{"compound": "TiAl3", "space_group": "I4/mmm, tetragonal", "system": "brittle cleavage parallel to the (101) crystallographic plane, tI8 D0₂₂, Al/Al termination, cut between layers 0.87 Å apart", "method": "PBEsol on rescaled r2SCAN geometries", "remark": "not checked against measurements; may be of another magnetic state", "relaxed W_sep (1×1 cell, total for the two surfaces) [J/m2]": 4.11, "ideal work of separation W_sep to create two unrelaxed surfaces [J/m2]": 4.26, "ideal cleavage strength (rigid separation, estimated at the opening where the r2SCAN stress peaks) [GPa]": 23.9}
{"compound": "2H-AlN", "system": "As_N defect, spin-polarized, total moment 1 μB at charge state +3 and 2 μB at charge state +2", "method": "r²SCAN", "remark": "the spin is unsure; one charge would lose its carrier to a band; this method missed its lab check", "charge-state transition level (3+/2+) referenced to the VBM [eV]": -0.37, "charge-state transition level (3+/2+) under the CBM [eV]": 5.27}
{"compound": "monoclinic ZrO2", "system": "Mg_Zr-V_O, charge +1, spin 1/2, on the O site with 3 Zr at a mean 2.09 Å, about C1 symmetry, nucleus: O with 2 Zr at 2.01 to 2.12 Å and 1 Mg at 2.12 Å, 2.57 Å from the atom with the most spin", "method": "HSE06", "remark": "this charge is never the stable one", "Np↑ − Np↓ in the atom's PAW sphere [electrons]": 0.064}
{"compound": "InGaZnO4", "space_group": "P2/m, monoclinic", "system": "Hf_In-V_Ga, cations ordered, In site, first shell of 6 O with mean distance 2.19 Å, m_tot = 1 μB at q = -1 and 0 μB at q = -2", "method": "HISS + one-dimensional multiphonon theory with HSE06 coupling", "remark": "depends on where the coupling is taken; such values missed their lab check badly, and real capture can be far faster", "direct MPE electron capture cross section at 300 K (initial charge -1) [cm²]": 9e-18}
{"compound": "thermal ALD of Ir on Ir(111) using IrF6 and Zn(C2H5)2", "system": "doses: 10 Pa for 2 s then 100 Pa for 10 s, with 5 s purges", "method": "a mean-field microkinetic model on rev-vdW-DF2 (worse than guessing on published processes)", "remark": "this model missed its lab check; no growth of Ir, with solid C favoured; that may be false, as this functional puts deposition too far uphill", "net growth per cycle of iridium at a deposition temperature of 100 °C [atoms/nm²]": 0.00, "net growth per cycle of iridium at a deposition temperature of 200 °C [atoms/nm²]": 0.00, "net growth per cycle of iridium at a deposition temperature of 400 °C [atoms/nm²]": 0.00}
{"compound": "cristobalite-like GeSe2", "space_group": "I-42d", "system": "Cu on Ge's site", "method": "DD-RSH-CAM", "dNN(Cu–Se) at q = +3 [angstrom]": 2.47, "displacement of Cu from the lattice site in charge state +3 [angstrom]": 2.46, "dNN(Cu–Se) at q = +2 [angstrom]": 2.39, "displacement of Cu from the lattice site in charge state +2 [angstrom]": 1.90, "dNN(Cu–Se) at q = 0 [angstrom]": 2.31, "displacement of Cu from the lattice site in charge state 0 [angstrom]": 1.12}
{"compound": "intergranular Ni in hcp Ru (Σ7 (0001) twist boundary)", "system": "dopant on Ru site, 0.75 dopant atoms/nm²", "method": "r²SCAN", "shortest Ni-Ru contact [angstrom]": 2.44, "Ni solute Bader net charge [e]": 0.00, "normal expansion relative to the clean grain boundary [angstrom]": -0.01}
{"compound": "OH-terminated m-HfO2(001) (7.6 bridging OH nm⁻²)", "system": "surface Hf atom (bonded to 6 O, and to O of the adsorbate; 1.1 Å below the adsorbate-free surface's top heavy atom) beside reacted hexafluoroacetylacetone (enol) (split into C5HF6O2 (on Hf) and H (on O)), surface coverage 0.95 nm⁻²", "method": "PBEsol ΔSCF on r2SCAN+rVV10 geometries", "remark": "its lab check passed, but had no case like this; its calibration, in a metal, may not carry over; other products may be lower; less sure for a transition metal in a compound", "Hf 4f7/2 core-level binding energy (CLBE, from the surface's pre-adsorption vacuum level, aligned to one measured peak) [eV]": 21.42}
{"compound": "In-Zn-O in the amorphous phase (In:Zn at. ratio 1:3)", "system": "Zn atom (bonded to 4 O; 2.81 Å from the defect) at an O vacancy (charge +2; the missing O was bonded to 4 Zn; nearest metals Zn at 2.2 Å, Zn at 2.4 Å, Zn at 2.5 Å, Zn at 2.8 Å and Zn at 3.5 Å)", "method": "r²SCAN", "remark": "not checked against measurements; a learned potential made the glass; without the cell's charged background, about 0.2 eV higher per unit of positive charge; with the core hole its sign may differ", "Zn 1s binding energy shift in the initial-state approximation, relative to the Zn mean in the pristine film [eV]": 0.56, "initial-state Zn 1s core-level binding energy shift relative to the same atom in the defect-free structure [eV]": 0.76}
{"compound": "bare (110)-oriented molybdenum surface", "system": "O atom (bonded to C and Ti, and to Mo of the surface; one of 2 alike) of intact adsorbed Ti(OiPr)4, surface coverage 0.65 nm⁻²", "method": "r2SCAN on r2SCAN+rVV10 geometries", "net Bader charge of the oxygen atom in the ground state [e]": -1.21, "final-state partial charge on O from Bader analysis, including the charge of the core hole [e]": -0.76, "extra electrons in the adsorbate's Bader volumes with the core hole relative to the ground state (overestimate of charge transfer)": 0.61, "initial-state O 1s CLS range over like atoms (max − min) [eV]": 0.25}
{"compound": "the aqueous cleavage of the Si-Si bond of SiH(OSiH3)2-SiH3 (a cluster model of silicon's native oxide) by F⁻ with NH4⁺", "system": "3 further explicit waters, etchant at 1 mol/L, its parts already together, associative path", "method": "r2SCAN-D4/SMD//B3LYP-D4", "remark": "this method missed its lab check", "G_rel of the product complex (25 °C, reference: infinitely separated reactants) [kJ mol⁻¹]": -86.0}
{"compound": "Rh(111) surface step CH3CH2I(a) → CH3CHI(a) + H(a) (1.9 MeCp/nm² preadsorbed)", "system": "surface cell area 1.57 nm²", "method": "rev-vdW-DF2", "remark": "not checked against measurements; an adsorbed state may be short-lived", "surface reaction energy ΔE, each adsorbate in its own cell [eV]": 0.55}
{"compound": "individual Co adatom on Cu(111) in the presence of 0.25 ML of coadsorbed Cl", "method": "PBEsol", "remark": "the same calculation in r2SCAN+rVV10 missed its lab check on metal adatoms; the added element's arrangement is assumed", "adsorption energy relative to the free atom (negative = bound) [eV]": -4.397}
{"compound": "In-Ga-O in the amorphous phase (In:Ga at. ratio 2:1)", "system": "In atom (neighbours O at 2.10, 2.11, 2.17, 2.43, 2.44 and 2.55 Å; H at 1.96 Å; nearest metal Ga at 3.20 Å; 1.96 Å from the defect) at interstitial H (charge -1; as H on metal; nearest metals In at 2.0 Å, In at 2.0 Å, Ga at 3.0 Å, Ga at 3.2 Å and In at 3.5 Å)", "method": "LAK on r2SCAN geometries", "remark": "such values missed their lab check, which had only other elements; a learned potential made the glass; usually not the lowest form at this charge; includes a lasting rearrangement of the glass; the sign means little, as η is near 1", "¹¹⁵In nuclear quadrupole coupling constant (C_Q) [MHz]": -224, "asymmetry parameter of the nuclear quadrupole interaction": 0.91}
{"compound": "gaseous TiCl3(OCH2CF3)", "system": "name: trichloro(2,2,2-trifluoroethoxo)titanium", "method": "binary-encounter-Bethe (BEB) theory on G0W0 levels//ωB97X-D3(BJ)", "remark": "not checked against measurements", "total cross section for ionization by electron impact at 100 eV [Å²]": 21.6, "total cross section for ionization by electron impact at 200 eV [Å²]": 18.0, "total cross section for ionization by electron impact at 500 eV [Å²]": 11.0, "total cross section for ionization by electron impact at 1000 eV [Å²]": 6.79}
{"compound": "the reaction SiHCl3* → SiHCl2* + Cl* on Si-terminated Mo3Si(110) precovered with 8.9 Si per nm²", "system": "1.35 nm² cell", "method": "optB88-vdW//rev-vdW-DF2", "remark": "the same calculation in rev-vdW-DF2 missed its lab check on clean surfaces' barriers; it binds differently on the clean surface; the clean surface's value is doubtful", "ΔETS relative to the clean surface (gas-phase reference for both) [eV]": 0.69}